First-principles data

Formula  Symmetry  Case  Method  Remark  E$_{surf}$ [J m⁻²]
Sc2Au3Ag  P4mm  (110) surface, 12.4 Å film  r2SCAN  -  1.20
Mg$_{2}$Pb$_{3}$S$_{4}$Se(11$\bar{2}$0)  R$\bar{3}$m  8.0 Å film  HSE06  doubtful: the cells may differ in a second way, such as a distortion that only some of them made, so their differences needn't come from the stated change  0.25
AuSnSb(001)  P2$_{1}$3  10.0 Å film  PET-OMat-S (machine-learned potential)  -  0.36
YIn6  P4/nbm  (101) surface, 7.7 Å film  HISS  doubtful: it includes the strain energy of another functional's geometry  0.58
HfZrCN(11$\bar{2}$0)  P3m1  8.0 Å film  HSE06  doubtful: it includes the strain energy of another functional's geometry  2.99
Y$_{3}$NiSn$_{5}$(10$\bar{1}$0)  P$\bar{6}$2m  6.6 Å film  HSE06  doubtful: it includes the strain energy of another functional's geometry  0.57
Au$_{2}$Ag$_{2}$SnBi(100)  I4mm  8.3 Å film  SevenNet-0 (machine-learned potential)  -  0.49
ilmenite-type ZnSiO$_{3}$(11$\bar{2}$0)  -  4.8 Å film  optB88-vdW  doubtful: it includes the strain energy of another functional's geometry  1.51